Simulation summary

| compound | case | functional | remark | result |
|---|---|---|---|---|
| a free-standing (001) film of 6 cation layers cut from polar orthorhombic (Pca21) ZrO2 | polar axis c, with 2 HCl taken up on each face per 27 Å² cell, faces named by its polarization as cut | r2SCAN+rVV10 | not checked against measurements; the film left that phase as it relaxed, and what it became depends on the search | mean bond length of Cl bound to 1 cation (at the polarization's negative face) 2.41 Å; mean Bader charge of Cl bound to 1 cation (at the polarization's negative face) -0.63 e; average bond length of 4-fold coordinated O at the negative polar surface 2.18 Å; mean Bader charge on O atoms coordinated to 4 cations on the negatively poled surface -1.34 e; average cation–OH bond length for 2-fold coordinated OH on the negative polar surface 2.19 Å; avg. Bader partial charge of OH (bound to 2 cations, negative polar surface) -0.68 e |
| freestanding (100)-oriented Hf0.5Zr0.5O2 thin film 6 cation layers thick, cut from the ferroelectric orthorhombic Pca2_1 phase | polarized along c, alternating planes of hafnium and zirconium, 1 oxygen per 26 Å² of each face exchanged for 2 chlorine apiece | r2SCAN+rVV10 | not checked against measurements | mean bond length of Cl bound to 1 cation (at the polarization's positive face) 2.38 Å; mean Bader charge of Cl bound to 1 cation (at the polarization's positive face) -0.62 e; average metal–chlorine bond distance for Cl bonded to 2 cations at the positively poled surface 2.56 Å; average Bader charge of 2-fold coordinated Cl on the positive polar surface -0.65 e; average metal–oxygen bond distance for O bonded to 2 cations at the positively poled surface 1.92 Å; average Bader charge of 2-fold coordinated O on the positive polar surface -1.18 e |